Calculated properties

Ni2AgGa in P4/mmm
functional: r2SCAN meta-GGA
hyperbolic window width: 0.00 eV
⟨ε2^inter⟩ (800–2500 nm): 56

Y3Ru2Rh in P4/mmm, #123
functional: r2SCAN meta-GGA
hyperbolic window width: 0.00 eV
⟨ε2^inter⟩ (800–2500 nm): 18

Mg3Ag5In in P63/mcm
functional: r2SCAN meta-GGA
hyperbolic window width: 0.00 eV
⟨ε2^inter⟩ (800–2500 nm): 47

Ca2Rh3ZnGa4 in P-4m2
functional: r2SCAN meta-GGA
hyperbolic window width: 0.00 eV
⟨ε2^inter⟩ (800–2500 nm): 50

AgAuZn14 in Amm2, #38
functional: r2SCAN meta-GGA
hyperbolic window width: 0.00 eV
⟨ε2^inter⟩ (800–2500 nm): 61

Ni3Bi4 in C2/m, #12
functional: r2SCAN meta-GGA
hyperbolic window width: 0.00 eV
⟨ε2^inter⟩ (800–2500 nm): 52

CaIr2Ga9 in P6/mmm, #191
functional: r2SCAN meta-GGA
hyperbolic window width: 0.00 eV
⟨ε2^inter⟩ (800–2500 nm): 19

Au3SnBi2 in Cmcm
functional: r2SCAN+rVV10
hyperbolic window width: 0.00 eV
⟨ε2^inter⟩ (800–2500 nm): 48

ZrMo2B4 in Immm, #71
functional: r2SCAN meta-GGA
hyperbolic window width: 0.00 eV
⟨ε2^inter⟩ (800–2500 nm): 41

La3Mg3Pt2In in P-62m, #189
functional: r2SCAN meta-GGA
hyperbolic window width: 0.00 eV
⟨ε2^inter⟩ (800–2500 nm): 44

Cu3Au3Al2 in Immm
functional: r2SCAN meta-GGA
hyperbolic window width: 0.00 eV
⟨ε2^inter⟩ (800–2500 nm): 33

SrZn6Ga4 in P-6m2, #187
functional: r2SCAN meta-GGA
hyperbolic window width: 0.00 eV
⟨ε2^inter⟩ (800–2500 nm): 74